{"compound": "the gas-phase dissociation AlMe(NEtMe) → AlMe + NEtMe", "method": "ωB97M-V//ωB97X-D3(BJ)", "remark": "not checked against measurements", "bond dissociation energy at 0 K [eV]": 2.18}
{"compound": "gas-phase dissociation SiCpH → SiCp + H", "method": "B2GP-PLYP-D3(BJ)//ωB97X-D3(BJ)", "remark": "not checked against measurements", "bond dissociation energy at 0 K [eV]": 3.06}
{"compound": "gas-phase dissociation SiMe(OH) → SiMe + OH", "method": "CCSD(T)//ωB97X-D3(BJ)", "remark": "not checked against measurements", "bond dissociation energy at 0 K [eV]": 5.25}
{"compound": "gas-phase dissociation SiMe2(iBu) → SiMe2 + iBu", "method": "PBE0-D3(BJ)//ωB97X-D3(BJ)", "remark": "not checked against measurements", "bond dissociation energy at 0 K [eV]": 2.69}